Computed values

Ba4Zr3O10 [I4/mmm], O vacancy, site 4e at 0 0 0.07
functional: r2SCAN with HSE06 band edges
remark: further charges may be stable
number of singly occupied orbitals in the +2 charge state: 0.00
number of singly occupied orbitals in the +1 charge state: 1
number of singly occupied orbitals in the 0 charge state: 0.00

monoclinic Al₇InN₈ [#8], V_N, site 4b at 0.03 0.27 0.19
functional: r2SCAN with HSE06 band edges
remark: further charges may be stable
ZPL energy for hole capture by the 0 charge state: 3.78 eV
dFC (hole capture, initial charge state 0): 0.70 eV
mean energy of the phonons coupled to hole capture by a centre of charge 0: 65 meV
lower limit of the Huang-Rhys parameter for hole capture at q = 0: 10.7
classical hole capture barrier from the configuration coordinate diagram (initial charge 0): 3.40 eV
free-to-bound emission peak (radiative hole capture, initial q = 0): 3.08 eV

C54 titanium disilicide [#70], dilute W impurity
functional: r2SCAN
remark: it replaces Ti
enthalpy of solution at saturation: -0.04 eV
change in volume on solute incorporation: -3.1 Å³ per solute atom

Pb₀.₂₅₇Sr₀.₇₄₃Te [#225], random mixed crystal
functional: r2SCAN+rVV10
formation energy: -1.6 eV/atom

KGaH4 [Pnma], Zn on Ga's site, in equilibrium with the phases into which the crystal would decompose
functional: r2SCAN with HSE06 band edges
remark: further charges may be stable
defect formation energy at the valence band maximum (q = +1): -1.90 eV
defect formation energy at the valence band maximum (q = -1): 4.83 eV

Mo2IrB2 [Pnnm], (010) surface, ending in B over Ir
functional: r2SCAN
isotropic part of the surface stress tensor (positive for tension): 3.3 N/m

rhombohedral Pt₃RhSe₈ [#166]
functional: r2SCAN+rVV10
area-normalized exfoliation energy: 28.9 meV/Å²
E_exfoliation: 114 meV atom⁻¹
exfoliation energy for a more favorable stacking order: 38.0 meV/Å²
monolayer density of states at the Fermi level: 0.84 per eV per atom
monolayer WF: 5.85 eV

rhombohedral B₂K₂O₆Zr [#166], V_Zr, in the growth that favours it most
functional: r2SCAN with HSE06 band edges
E_form (EF at midgap): 4.29 eV

monoclinic Ga₄O₈Si [#12], N_O, site 4i at 0.35 0 0.54
functional: r2SCAN with HSE06 band edges
FWHM at 300 K of the luminescence from electron capture by a centre of charge 0: 0.73 eV

rhombohedral yttrium oxyfluoride, Wᵢ
functional: DD-RSH-CAM
remark: further charges may be stable
0–0 transition energy for electron capture starting from charge state +3: 4.75 eV
relaxation energy E_rel (electron capture, initial charge +3): 0.98 eV
average phonon energy for electron capture in charge state +3: 62 meV
lower-bound Huang-Rhys factor for capture of an electron by the defect with charge +3: 15.8
classical electron capture barrier ΔEb (initial charge +3): 3.60 eV
Eem (radiative e⁻ capture, initial charge +3): 3.77 eV

hexagonal CCdFO₃Rb [#187], (0001) surface, outermost layer RbF, subsurface CdCO₃, from the bulk band edges
functional: HSE06
ionisation energy: 5.1 eV

tetragonal BeHgSe₂ [#122], F_Se
functional: HSE06
(+/-) level relative to the valence band maximum: 1.35 eV
(+/-) level's depth below the conduction band minimum: 0.51 eV

baddeleyite-type hafnium oxide, (Si_Hf + N_O) complex
functional: r2SCAN
remark: N_O–Si_Hf(+5) can rearrange into a lower defect; N_O–Si_Hf(+4) has rearranged away from the named sites
(5+/4+) level relative to the valence band maximum: -0.10 eV

rhombohedral Gd₇O₁₂ [#148]
functional: r2SCAN
total magnetic moment per atom: 2.4 μB per atom

silicon, (Sb_Si + Au_Si) complex
functional: r2SCAN
(+/0) level relative to the valence band maximum: 0.07 eV
(0/-) level relative to the valence band maximum: 0.57 eV

orthorhombic AlCuSSe [#24], (101) surface, outermost layer S, subsurface Al, from the bulk band edges
functional: r2SCAN
ionisation energy: 5.7 eV

tetragonal Bi₂SrZn [#139], (103) surface, outermost layer Bi, subsurface Sr
functional: r2SCAN+rVV10
workfunction: 3.6 eV

Ta₀.₂₅W₀.₇₅ [#229], random mixed crystal
functional: r2SCAN
atomic volume: 16 Å³ per atom

monoclinic La₂O₆RhSr [#14], (001) surface, outermost layer O, subsurface 2 La, from the bulk band edges
functional: HSE06
EA: 2.5 eV

Mg2CdZnS4 [I-42m], S vacancy
functional: r2SCAN with HSE06 band edges
(2+/0) level relative to the valence band maximum: 1.77 eV
(2+/0) level's depth below the conduction band minimum: 1.68 eV

tetragonal CaF₆LiTm [#102], Fᵢ
functional: HSE06
remark: 4f levels left out
(+/-) level relative to the valence band maximum: 1.09 eV
(+/-) level's depth below the conduction band minimum: 8.16 eV

tetragonal Cr₅Ge₃ [#140], (101) surface, outermost layer Cr, subsurface Ge
functional: r2SCAN
workfunction: 4.3 eV

α-neodymium metaborate, Oᵢ, in the growth that favours it most
functional: r2SCAN with HSE06 band edges
remark: further charges may be stable
E_form (EF at midgap): -0.40 eV

cubic Al₃As₄In [#215], V_As
functional: DD-RSH-CAM
(-/2-) level relative to the valence band maximum: 1.93 eV
(-/2-) level's depth below the conduction band minimum: 0.35 eV
(2-/3-) level relative to the valence band maximum: 2.06 eV
(2-/3-) level's depth below the conduction band minimum: 0.23 eV

rhombohedral CdMgSeTe [#160], (112̄0) surface, outermost layer CdMgSeTe, subsurface CdMgSeTe
functional: r2SCAN+rVV10
isotropic part of the surface stress tensor (positive for tension): 0.3 N/m

hexagonal AsSr [#189], O_As, site 4h at 1/3 2/3 0.21
functional: HSE06
remark: further charges may be stable
(+/-) level relative to the valence band maximum: 0.21 eV
(+/-) level's depth below the conduction band minimum: 0.45 eV

triclinic HfNa₂O₇Si₂ [#2], V_O, site 2i at 0.32 0.78 0.04
functional: r2SCAN with HSE06 band edges
0–0 transition energy for electron capture starting from charge state +1: 3.48 eV
relaxation energy E_rel (electron capture, initial charge +1): 1.72 eV
average phonon energy for electron capture in charge state +1: 65 meV
lower-bound Huang-Rhys factor for capture of an electron by the defect with charge +1: 26.4
classical electron capture barrier ΔEb (initial charge +1): 0.45 eV
Eem (radiative e⁻ capture, initial charge +1): 1.75 eV

β-gallium oxide [#12], (Sn_Ga + Li_Ga) complex
functional: HSE06
(2+/+) level relative to the valence band maximum: 0.79 eV
(2+/+) level's depth below the conduction band minimum: 3.40 eV
(+/0) level relative to the valence band maximum: 1.00 eV
(+/0) level's depth below the conduction band minimum: 3.18 eV
(0/-) level relative to the valence band maximum: 1.18 eV
(0/-) level's depth below the conduction band minimum: 3.00 eV

Fe2Co3Ni2 [C2/m]
functional: r2SCAN
formation energy: 0.0 eV/atom

triclinic In₂SeTe₃Zn [#1], F_Te, site 1a at 0.64 0.14 0.26
functional: HSE06
(+/-) level relative to the valence band maximum: 1.02 eV
(+/-) level's depth below the conduction band minimum: 0.63 eV

CaCu4P2 [P42/mnm], (211) surface, ending in Cu over CuP
functional: r2SCAN
workfunction: 4.1 eV

gallium nitride, (Sc_Ga + Li_Ga) complex
functional: HSE06
pairing energy for Fermi level at the valence band maximum (positive = bound): 0.07 eV
pairing energy for Fermi level in the middle of the gap (positive = bound): 0.10 eV
pairing energy for Fermi level at the conduction band minimum (positive = bound): 0.10 eV
pairing energy for neutral defects (positive = bound): 0.07 eV